Computed values

[LAK on r2SCAN geometries] amorphous InGaZnO4 of low density (5.53 g/cm³), O atom (bonded to 2 In and 1 Ga; 2.85 Å from the defect) at interstitial H (charge -1; as H on metal; nearest metals Zn at 1.6 Å, Zn at 1.7 Å, In at 2.3 Å, Ga at 3.3 Å and Zn at 3.5 Å) (remark: such values missed their lab check; a learned potential made the glass; usually not the lowest form at this charge): ¹⁷O quadrupole coupling constant (C_Q) = 5.10 MHz